First-principles data

At the DFT (PBEsol) level, an isolated sheet of SnBrI (on the lattice of PbBrI) (remark: without LO-TO splitting) shows a top zone-centre optical mode of 150 cm-1.
According to DFT (PBEsol), Ga₃As₂Sb in No. 44 (-2% biaxial strain in the (100) plane) (remark: without LO-TO splitting) has a top zone-centre optical mode of 278 cm-1.
According to PET-MAD-S 1.6 (machine-learned potential), Ti₃Zr₃C₂N₄ in No. 8 (remark: without LO-TO splitting) has a top zone-centre optical mode of 625 cm-1.
At the optB88-vdW level, a sheet of WReSe4 (remark: without LO-TO splitting) shows a top zone-centre optical mode of 273 cm-1.